crystal & space group & case & theory & result \\
\hline
ZrNi4Sn & F-43m & - & r2SCAN & unit-cell parameter a 6.869 angstrom \\
Cd2HgS2Se(010) slab & Cm & 4.1 Å slab & PBE & electron affinity (EA) 3.75 eV \\